Calculated properties

Compound, Symmetry, Case, Theory, Remark, Result
C₇H₆CuIN₄, "C2, monoclinic", mobile holes (h⁺), HSE06+SOC, "The holes are so heavy that they may hop rather than move in bands, which the calculation assumes", thermoelectric power at 300 K and a carrier density of 1e+18 cm⁻³ 674 uV/K; thermoelectric power at 300 K and a carrier density of 1e+19 cm⁻³ 476 uV/K; thermoelectric power at 300 K and a carrier density of 1e+20 cm⁻³ 278 uV/K; thermoelectric power at 300 K and a carrier density of 1e+21 cm⁻³ 86 uV/K
Sr₆CdSnB₆O₁₈, "R3̄, rhombohedral", -, r²SCAN, -, high-frequency edge of the phonon DOS 1367 cm⁻¹; highest long-wavelength LO phonon frequency ω_LO 1367 cm⁻¹; mean vibrational frequency 467 cm⁻¹; Debye temperature from the mean phonon frequency 896 K; maximum phonon gap 216 cm⁻¹; zero-point vibrational energy 86.9 meV/atom
Ho3Mn3Ga2Si, P-62m, -, r²SCAN, -, Si c-axis RMS displacement at 298 K 0.077 angstrom; root-mean-square displacement of silicon perpendicular to the c axis at 298 K 0.098 angstrom
RuYCaSrO₆, "Pc, monoclinic", -, r²SCAN, -, "rms displacement of O along the a axis at 298 K 0.086 angstrom; RMS atomic displacement (O, b axis, 298 K) 0.087 angstrom; O c-axis RMS displacement at 298 K 0.088 angstrom"
CaV₂O₆ (calcium metavanadate), "C2/m, monoclinic", mobile holes (h⁺), r²SCAN+SOC, -, thermoelectric power at 300 K and a carrier density of 1e+18 cm⁻³ 756 uV/K; thermoelectric power at 300 K and a carrier density of 1e+19 cm⁻³ 558 uV/K; thermoelectric power at 300 K and a carrier density of 1e+20 cm⁻³ 361 uV/K; thermoelectric power at 300 K and a carrier density of 1e+21 cm⁻³ 170 uV/K
NbS₂Cl₂, "C2/m, monoclinic", at 300 K, r²SCAN+rVV10, -, phonon frequency below which 50% of the heat is carried 50 cm⁻¹; phonon frequency below which 90% of the heat is carried 110 cm⁻¹
GaPd₅P, "P4/mmm, tetragonal", -, r²SCAN+SOC, "The undoped crystal's own electrons and holes change the coefficient by 10 μV/K or more up to 10²⁰ per cm³ at 300 K, up to 10²¹ at 600 K and up to 10²¹ at 900 K, and the second set's often at heavier doping and lower temperature too. Those values, of which some even have their sign reversed, hang on the overlap, and on giving electrons and holes the same relaxation time. r2SCAN can close a real gap", "S_a (undoped, 300 K) -3 uV/K; S_a (undoped, 600 K) -6 uV/K; S_a (undoped, 900 K) -8 uV/K; undoped thermopower at 300 K with ∇T along c -1 uV/K; undoped thermopower at 600 K with ∇T along c -2 uV/K; undoped thermopower at 900 K with ∇T along c -1 uV/K"
Bi2WO6, Pca21, -, r²SCAN, -, C44 56.4 GPa; C55 39.0 GPa; C66 70.4 GPa
ordered Hf₀.₅Ti₀.₅O₂, "P1̄, triclinic", -, r²SCAN, -, average linear thermal expansion coefficient at 300 K 5.2 ppm/°C; full-QHA average linear expansion coefficient α at 300 K 5.6 ppm/°C; average Gruneisen parameter at 300 K 0.91; isochoric temperature derivative of pressure at 300 K 2.6 MPa/K; zero-point volume expansion 0.59 % of volume; equilibrium volume at 300 K 10.95 A^3/atom
Pd₃S, "Cmcm, orthorhombic", -, r²SCAN, -, Pd phonon band center 126 cm⁻¹; S phonon band center 291 cm⁻¹
L12 TiPt3, Pm-3m, -, r²SCAN, -, Ti RMS displacement per axis at 298 K 0.068 angstrom; Pt RMS displacement per axis at 298 K 0.062 angstrom
AlGaMgS₄, "I4̄, tetragonal", at 600 K, r²SCAN, -, cutoff frequency for 50% of the phonon heat transport in 100 nm grains 67 cm⁻¹; cutoff frequency for 90% of the phonon heat transport in 100 nm grains 137 cm⁻¹